Computed values

1. Co3Ag in Pmmn, (100) surface, 8.2 Å film: DFT-PBEsol nearest-neighbor distance averaged over all atoms 2.433 angstrom, geometric slab thickness excluding atomic radii 6.597 angstrom, shortest interatomic distance d_min 2.376 angstrom
2. (11-20) CaCd2P2 surface in P-3m1, film 6.4 angstroms in thickness: DFT-r2SCAN nearest-neighbor distance averaged over all atoms 2.659 angstrom, geometric slab thickness excluding atomic radii 4.583 angstrom, shortest interatomic distance d_min 2.593 angstrom
3. TiAl, (110) film, about 8 Å thick ({100} on the underlying cubic axes), with Ga for the outermost Al: DFT-PBE nearest-neighbor distance averaged over all atoms 2.783 angstrom, distance between the outermost atomic planes 5.898 angstrom, first-neighbor distance from a substitutional site to the film's host atoms 2.778 angstrom
4. (11-20) InGa3C3 surface in P-6m2, film 5.2 angstroms in thickness: DFT-PBEsol nearest-neighbor distance averaged over all atoms 2.019 angstrom, geometric slab thickness excluding atomic radii 3.960 angstrom, shortest interatomic distance d_min 1.960 angstrom
5. (11-20) RuIrSi4 surface in R-3m, film 7.6 angstroms in thickness: DFT-PBEsol nearest-neighbor distance averaged over all atoms 2.397 angstrom, geometric slab thickness excluding atomic radii 6.120 angstrom, shortest interatomic distance d_min 2.360 angstrom
6. (100) PtIrGeSi surface in Pmn21, film 3.6 angstroms in thickness: DFT-PBEsol nearest-neighbor distance averaged over all atoms 2.377 angstrom, geometric slab thickness excluding atomic radii 2.970 angstrom, shortest interatomic distance d_min 2.329 angstrom
7. (101) alpha-cristobalite silicon(IV) oxide surface, film 8.0 angstroms in thickness: DFT (LDA) nearest-neighbor distance averaged over all atoms 1.625 angstrom, geometric slab thickness excluding atomic radii 5.244 angstrom, shortest interatomic distance d_min 1.597 angstrom
8. (100) BaAl4 surface in I4/mmm, film 13.6 angstroms in thickness: DFT-PBEsol nearest-neighbor distance averaged over all atoms 2.825 angstrom, geometric slab thickness excluding atomic radii 11.49 angstrom, shortest interatomic distance d_min 2.630 angstrom
9. (010) GeSi2N4 surface in P21/m, film 4.5 angstroms in thickness: DFT-PBEsol nearest-neighbor distance averaged over all atoms 1.700 angstrom, geometric slab thickness excluding atomic radii 3.673 angstrom, shortest interatomic distance d_min 1.615 angstrom
10. (100) ZrLi surface in P4/nmm, film 6.0 angstroms in thickness: DFT-PBEsol nearest-neighbor distance averaged over all atoms 2.948 angstrom, geometric slab thickness excluding atomic radii 5.798 angstrom, shortest interatomic distance d_min 2.878 angstrom
11. Nb2WCN2 in Amm2, (010) surface, 8.8 Å film: DFT-PBEsol nearest-neighbor distance averaged over all atoms 2.131 angstrom, geometric slab thickness excluding atomic radii 7.233 angstrom, shortest interatomic distance d_min 2.005 angstrom
12. (001) magnesium metastannate surface in C2/m, film 12.0 angstroms in thickness: DFT-PBEsol nearest-neighbor distance averaged over all atoms 1.965 angstrom, geometric slab thickness excluding atomic radii 10.61 angstrom, shortest interatomic distance d_min 1.900 angstrom
13. (110) titanium monosilicide surface in Fm-3m, film 5.3 angstroms in thickness: DFT-PBEsol nearest-neighbor distance averaged over all atoms 2.479 angstrom, geometric slab thickness excluding atomic radii 3.928 angstrom, shortest interatomic distance d_min 2.426 angstrom
14. In4Se3S in C2/m, 2D form, 2 layers thick: PBE+D3(BJ) nearest-neighbor distance averaged over all atoms 2.609 angstrom, distance between the outermost atomic planes 13.87 angstrom, average layer-to-layer distance 8.399 angstrom
15. (10-11) ilmenite sodium metaniobate surface, film 13.4 angstroms in thickness: DFT-PBE nearest-neighbor distance averaged over all atoms 1.975 angstrom, geometric slab thickness excluding atomic radii 12.91 angstrom, shortest interatomic distance d_min 1.774 angstrom
16. ditantalum carbide, thin film exposing the (11-20) face, t ≈ 8 Å, outermost Ta atoms replaced with Nb: DFT-PBEsol nearest-neighbor distance averaged over all atoms 2.101 angstrom, distance between the outermost atomic planes 6.041 angstrom, first-neighbor distance from a substitutional site to the film's host atoms 2.071 angstrom
17. (111) AuCu3-type LuGa3 surface, film 7.2 angstroms in thickness: DFT-r2SCAN nearest-neighbor distance averaged over all atoms 2.854 angstrom, geometric slab thickness excluding atomic radii 5.029 angstrom, shortest interatomic distance d_min 2.788 angstrom
18. (11-20) Pb2CGe surface in R3m, film 4.1 angstroms in thickness: DFT-PBE nearest-neighbor distance averaged over all atoms 2.358 angstrom, geometric slab thickness excluding atomic radii 3.326 angstrom, shortest interatomic distance d_min 2.213 angstrom
19. Ga2TeSe in P-3m1, 2D form, 3 layers thick: PBE+D3(BJ) nearest-neighbor distance averaged over all atoms 2.513 angstrom, distance between the outermost atomic planes 21.17 angstrom, average layer-to-layer distance 8.131 angstrom
20. indium monophosphide, thin film exposing the (110) face, t ≈ 13 Å, outermost P atoms replaced with N: DFT-PBE nearest-neighbor distance averaged over all atoms 2.380 angstrom, distance between the outermost atomic planes 9.665 angstrom, first-neighbor distance from a substitutional site to the film's host atoms 2.162 angstrom
21. (010) Ba2Bi2O2Se3 surface in C2/m, film 4.2 angstroms in thickness: DFT-PBEsol nearest-neighbor distance averaged over all atoms 2.370 angstrom, geometric slab thickness excluding atomic radii 2.510 angstrom, shortest interatomic distance d_min 2.104 angstrom
22. (0001) hcp scandium surface in P63/mmc, film 5.1 angstroms in thickness: DFT-PBEsol nearest-neighbor distance averaged over all atoms 3.011 angstrom, geometric slab thickness excluding atomic radii 2.342 angstrom, shortest interatomic distance d_min 3.011 angstrom
23. (110) elemental selenium surface in Pbam, film 14.5 angstroms in thickness: DFT-PBEsol (remark: doubtful: differences from other cells or methods may come from unequal k-meshes, smearings or other settings) nearest-neighbor distance averaged over all atoms 2.406 angstrom, geometric slab thickness excluding atomic radii 13.40 angstrom, shortest interatomic distance d_min 2.375 angstrom
24. (0001) β-trigermanium tetranitride surface in P63/m, film 4.7 angstroms in thickness: DFT-PBE nearest-neighbor distance averaged over all atoms 1.815 angstrom, geometric slab thickness excluding atomic radii 3.851 angstrom, shortest interatomic distance d_min 1.762 angstrom